formula, symmetry, functional, result
MgSnF6, Fm-3m, r²SCAN, electron DOS mass mde 0.63 m_e; effective conduction band density of states (300 K) 1.3e+19 cm⁻³; energy separation between the two lowest conduction bands 4.64 eV; effective mass of holes 3.7 m_e; effective hole mass for density of states calculations 16 m_e; effective density of states for holes at T = 300 K 1.7e+21 cm⁻³
CsAgIn2Br8, "P-3, trigonal", r2SCAN+rVV10, electron DOS mass mde 0.37 m_e; effective conduction band density of states (300 K) 5.6e+18 cm⁻³; energy separation between the two lowest conduction bands 0.74 eV; effective mass of holes 5.8 m_e; effective hole mass for density of states calculations 11 m_e; effective density of states for holes at T = 300 K 9.4e+20 cm⁻³
Ba3SeS2, C2/c, r2SCAN+rVV10, electron DOS mass mde 1.0 m_e; effective conduction band density of states (300 K) 2.6e+19 cm⁻³; energy separation between the two lowest conduction bands 0.53 eV; effective mass of holes 0.95 m_e; effective hole mass for density of states calculations 2.0 m_e; effective density of states for holes at T = 300 K 7.2e+19 cm⁻³
Ba2N2Te, "C2/c, monoclinic", r2SCAN+rVV10, electron DOS mass mde 1.7 m_e; effective conduction band density of states (300 K) 5.7e+19 cm⁻³; energy separation to the next conduction band of the same spin 0.04 eV; effective mass of holes 3.7 m_e; effective hole mass for density of states calculations 6.0 m_e; effective density of states for holes at T = 300 K 3.7e+20 cm⁻³
CoMnP2O7, "P1, triclinic", r2SCAN+U, electron DOS mass mde 32 m_e; effective conduction band density of states (300 K) 4.6e+21 cm⁻³; energy separation to the next conduction band of the same spin 0.84 eV; effective mass of holes 3.7 m_e; effective hole mass for density of states calculations 6.0 m_e; effective density of states for holes at T = 300 K 3.7e+20 cm⁻³
C12H18MoN6O3, "R-3, rhombohedral", r2SCAN+rVV10, electron DOS mass mde 7.9 m_e; effective conduction band density of states (300 K) 5.6e+20 cm⁻³; energy separation between the two lowest conduction bands 0.00 eV; effective mass of holes 20 m_e; effective hole mass for density of states calculations 15 m_e; effective density of states for holes at T = 300 K 1.5e+21 cm⁻³
Zn3(BO3)(PO4), P-6, r²SCAN, electron DOS mass mde 0.45 m_e; effective conduction band density of states (300 K) 7.6e+18 cm⁻³; energy separation between the two lowest conduction bands 0.85 eV; effective mass of holes 11 m_e; effective hole mass for density of states calculations 9.4 m_e; effective density of states for holes at T = 300 K 7.2e+20 cm⁻³
C8H20N6S2, Cc, r2SCAN+rVV10, electron DOS mass mde 8.4 m_e; effective conduction band density of states (300 K) 6.1e+20 cm⁻³; energy separation between the two lowest conduction bands 0.00 eV; effective mass of holes 43 m_e; effective hole mass for density of states calculations 19 m_e; effective density of states for holes at T = 300 K 2.1e+21 cm⁻³
CuGaTeS, I212121, r²SCAN, electron DOS mass mde 0.13 m_e; effective conduction band density of states (300 K) 1.2e+18 cm⁻³; energy separation between the two lowest conduction bands 1.26 eV; effective mass of holes 0.64 m_e; effective hole mass for density of states calculations 0.70 m_e; effective density of states for holes at T = 300 K 1.5e+19 cm⁻³
Ca2HfZrN4, P2/m, r²SCAN, electron DOS mass mde 0.71 m_e; effective conduction band density of states (300 K) 1.5e+19 cm⁻³; energy separation between the two lowest conduction bands 0.01 eV; effective mass of holes 0.52 m_e; effective hole mass for density of states calculations 0.86 m_e; effective density of states for holes at T = 300 K 2e+19 cm⁻³
Ba3GaS4Cl, "Pnma, orthorhombic", r2SCAN+rVV10, electron DOS mass mde 0.68 m_e; effective conduction band density of states (300 K) 1.4e+19 cm⁻³; energy separation between the two lowest conduction bands 0.12 eV; effective mass of holes 1.8 m_e; effective hole mass for density of states calculations 2.1 m_e; effective density of states for holes at T = 300 K 7.6e+19 cm⁻³
Rb2MnNp2S6, "C2/m, monoclinic", r2SCAN+rVV10, electron DOS mass mde 20 m_e; effective conduction band density of states (300 K) 2.2e+21 cm⁻³; energy separation to the next conduction band of the same spin 0.01 eV; effective mass of holes 29 m_e; effective hole mass for density of states calculations 11 m_e; effective density of states for holes at T = 300 K 9.4e+20 cm⁻³